Calculated properties

Within DFT-r2SCAN, PdRh in P4/mmm (remark: doubtful: it includes the strain energy of another functional's geometry) is found to have a mixing enthalpy (reference states: Pd and Rh, both in space group Fm$\bar{3}$m) of 112.8 meV per atom.
Within DFT-PBEsol, Heusler LiNi$_2$Ge is found to have a mean atomic volume of 11.0 Å^3/atom.
gold (Au) in Fm$\bar{3}$m was studied in DFT-PBEsol, where its near-Fermi-level density of states (DOS, window half-width ≈ 0.2 eV) equals 0.283 states/eV per atom, its mean magnitude of the group velocity on the Fermi surface equals 13.39 10⁵ m/s, its shear modulus (VRH average) equals 24.87 GPa, its Hill-averaged Young's modulus equals 71.29 GPa, its c$_{11}$ equals 196.7 GPa and its c$_{12}$ equals 169.2 GPa. Experimentally, it has a shear modulus of 27.5 GPa, a Young's modulus of 78 GPa (293 K), a C11 of 186 GPa (single crystal, 298 K, adiabatic) and a C12 of 162 GPa (fcc).
Within DFT-r2SCAN, SrSn$_2$Si$_2$ in P$\bar{3}$m1 is found to have a lowest ω$_{opt}$(Γ) (< 0 if imaginary) of 86.69 cm⁻¹, an e-ph resistivity at 300 K (I ∥ ab) of 20.02 uOhm cm, a phonon-limited resistivity along the c axis at 300 K of 114.7 uOhm cm and a λ$_{ep}$ of 0.365.
Within WC, AuCu3-type YIn$_3$ in Pm$\bar{3}$m (-4.5% biaxial (001) strain at constant perpendicular cell length) is found to have a near-Fermi-level density of states (DOS, window half-width ≈ 0.2 eV) of 0.442 states/eV per atom.
B1 lead selenide (-3% uniaxial deformation along [001]) was studied in GW (G0W0@PBE), where its calculated direct gap E$_g$,dir equals 0.465 eV. Experimentally, unstrained PbSe (rocksalt, Fm-3m) has a smallest direct gap of 0.29 eV (300 K).
RhCuAl$_2$ in P4/mmm was studied in DFT-PBE, where its formation enthalpy equals -0.63 eV/atom.
ScInN2 in R-3m was studied in DFT-PBEsol, where its electron band mass equals 0.71 m₀.
ordered Na$_{0.25}$Li$_{0.75}$Cl in Pm$\bar{3}$m was studied in DFT-HSE06 (remark: doubtful: it includes the strain energy of another functional's geometry), where its mixing energy relative to LiCl and NaCl in the Fm$\bar{3}$m structure equals 31.96 meV per atom.
ordered Ga$_{0.5}$Al$_{0.5}$Sb in I$\bar{4}$2d was studied in DFT-PBEsol, where its c$_{13}$ equals 38.84 GPa, its c$_{33}$ equals 80.78 GPa, its c$_{44}$ equals 38.09 GPa, its Poisson's ratio from the Hill-averaged bulk and shear moduli equals 0.262, its H$_V$ (empirical estimate) equals 4.522 GPa and its isotropic aggregate V$_P$ equals 4.362 km s⁻¹. Experimentally, Ga0.5Al0.5Sb (alloy, F-43m) has a Knoop hardness of 335 kgf/mm² (polycrystal).
Within DFT-PBEsol, vacancy-ordered double perovskite Rb2PtCl6 in Fm-3m (remark: without LO-TO splitting) is found to have a highest Γ-point phonon frequency of 338 cm⁻¹.
ordered CdTe$_{0.25}$S$_{0.75}$ in Cm was studied in DFT-PBEsol, where its bulk modulus equals 54 GPa.
MgZnO2 in P4/mmm was studied in DFT-PBEsol, where its lowest ω$_{opt}$(Γ) (< 0 if imaginary) equals 183.4 cm⁻¹, its mean phonon thermal conductivity κ$_{ph}$ at a temperature of 300 K equals 18.17 W m⁻¹ K⁻¹, its lattice thermal conductivity κ$_⊥$ (normal to c) at 300 K equals 18.60 W m⁻¹ K⁻¹, its lattice thermal conductivity in the c direction at 300 K equals 17.32 W m⁻¹ K⁻¹ and its Tr(κ$_L$)/3 at 300 K with zero isotopic mass variance equals 18.63 W m⁻¹ K⁻¹.
Si$_4$GeC$_3$ in P$\bar{4}$3m was studied in DFT-PBE, where its mean atomic volume equals 12.8 Å^3/atom.
Within DFT-PBE, Ti2MoAl5 in P4/mmm (remark: doubtful: the average over energy may be far from the value at the Fermi level itself, and can even change the other way) is found to have a near-Fermi-level density of states (DOS, window half-width ≈ 0.2 eV) of 0.552 states/eV per atom.
Within DFT-PBEsol, Zr2HfC in P63/mmc (on the lattice of Zr2RuC) is found to have an electrical resistivity at 300 K of 17.2 uOhm cm.
Within PET-OMAD-S (machine-learned potential), MgCdSe2 in R3m is found to have a shear modulus (VRH average) of 13.20 GPa, a Hill-averaged Young's modulus of 36.36 GPa, a c$_{11}$ of 71.17 GPa, a c$_{12}$ of 40.90 GPa, a c$_{13}$ of 36.23 GPa and a c$_{33}$ of 74.32 GPa.
Within DFT-PBEsol, CdInGaTe$_4$ in I$\bar{4}$ is found to have a formation enthalpy of -0.32 eV/atom.
GaBP$_2$ in R3m was studied in PET-MAD-S 1.6 (machine-learned potential), where its lowest ω$_{opt}$(Γ) (< 0 if imaginary) equals 134.9 cm⁻¹.
B$_3$N$_2$Sb in I$\bar{4}$m2 was studied in DFT-PBE, where its formation enthalpy equals 0.10 eV/atom.
Within DFT-PBEsol, Cu$_2$InGaTe$_4$ in I$\bar{4}$ is found to have a mean atomic volume of 28.2 Å^3/atom.
Within GFN1-xTB (tight binding), Ga$_2$AlP$_3$ in I$\bar{4}$m2 is found to have a mean atomic volume of 22.1 Å^3/atom.
Within EAM (force field), TiAg$_2$Al in P4mm is found to have a bulk modulus of 87 GPa.
Within DFT-PBEsol, Hf$_3$Be in P6$_3$/mmc is found to have a bulk modulus of 110 GPa.